Computed values

[PBE] tetragonal Al2Cu3Ni3 (P-4m2), biaxially strained by -1% in the (110) plane: density of states within about 0.2 eV of the Fermi level = 0.337 states/eV per atom
[PBEsol] CrZnTe2 (R-3m) (remark: not the ground state): density of states within about 0.2 eV of the Fermi level = 0.451 states/eV per atom, mean Fermi velocity = 4.363 10⁵ m/s, spin polarisation near the Fermi level = 7.56 %, largest spin moment on one atom = 3.206 μB
[PBEsol] MnP-type NiSi (Pnma), -0.8% biaxial strain in the (010) plane: density of states within about 0.2 eV of the Fermi level = 0.245 states/eV per atom, mean in-plane stress, positive in tension = -1.308 GPa
[vdW-DF] trigonal TaHf2Se6 (P-3m1): density of states within about 0.2 eV of the Fermi level = 0.323 states/eV per atom
[PBE] orthorhombic ordered Ba0.5Sr0.5RuO3 (Amm2), +1% [100] uniaxial strain: density of states within about 0.2 eV of the Fermi level = 0.648 states/eV per atom, spin polarisation near the Fermi level = -5.22 %, largest spin moment on one atom = 0.142 μB, energy relative to the unstrained cell = 0.892 meV/atom, uniaxial stress, positive in tension = 2.320 GPa
[PBEsol] tetragonal ordered Ba0.5Ca0.5NbO3 (P4/mmm), biaxially strained by -3% in the (001) plane: density of states within about 0.2 eV of the Fermi level = 0.240 states/eV per atom, energy relative to the unstrained cell = 32.44 meV/atom, mean in-plane stress, positive in tension = -14.40 GPa
[PBE] orthorhombic MoV2TaSi4 (Pmmm), P = 4 GPa: density of states within about 0.2 eV of the Fermi level = 0.634 states/eV per atom
[r2SCAN] orthorhombic Ga2Pt2TiSr (Imm2): density of states within about 0.2 eV of the Fermi level = 0.669 states/eV per atom